DFT results

With r²SCAN+rVV10, we obtain for (NH4)2CdNi(SCN)6 (P21/c) a net magnetization of 0.053 T.
With r2SCAN, we obtain for YTiAl4 (F-43m) a net magnetization of 0.11 T and a spin polarization P at the Fermi energy of -83 %.